Calculated properties

formula, functional, remark, E_seg relative to the most stable bulk Rh site (negative = bound) [eV]
Ta diffusion along the Σ3 (111)[1-10] symmetric tilt grain boundary in fcc Rh, PBEsol, the same calculation in r2SCAN missed its lab check, -0.08